DFT results

| Formula | Symmetry | Case | Method | Remark | Surface energy per unit area [J/m2] |
|---|---|---|---|---|---|
| hexagonal strontium platinum silicide SrPtSi | P-6m2, #187 | (10-11) surface plane | r2SCAN | - | 0.85 |
| orthorhombic calcium cadmium arsenide Ca2CdAs2 | Cmc21, #36 | (010) surface plane | r2SCAN | - | 0.82 |
| rhombohedral scandium sulfide Sc3S2 | R-3m, #166 | (01-18) surface plane | r2SCAN | - | 0.97 |
| trigonal copper indium aluminum oxide Cu2InAlO4 | P-3m1, #164 | (10-10) surface plane | r2SCAN | - | 0.60 |
| tetragonal MoPd7 intermetallic | I4/mmm, #139 | (001) surface plane | r2SCAN | - | 1.60 |
| tetragonal Sc5CS4 | I4/m, #87 | (001) surface plane | r2SCAN | - | 0.69 |
| rhombohedral strontium niobium oxide Sr3Nb2O8 | R-3m, #166 | (11-20) surface plane | r2SCAN+rVV10 | - | 0.88 |
| orthorhombic AgInSeS | I212121, #24 | (101) surface plane | r2SCAN+rVV10 | - | 0.51 |
| K2TbCl5 | Pnma | (011) surface | r2SCAN | - | 0.19 |
| orthorhombic indium aluminum nitride InAl2N3 | Cmc21, #36 | (010) surface plane | r2SCAN+rVV10 | - | 2.23 |
| 1T-WS2 | P-3m1 | (0001) surface | r2SCAN+rVV10 | - | 0.22 |
| monoclinic HgCrTeO6 | C2/c, #15 | (11-3) surface plane | r2SCAN | may be polar | 0.60 |